Calculated properties

## BaCaIN in R3m, no. 160
r2SCAN+rVV10 results
E_form: -1.33 eV/atom

## Ag₇Ga₃Ti₄Zn₂ in P4/mmm, no. 123
r2SCAN+rVV10 results
E_form: -0.24 eV/atom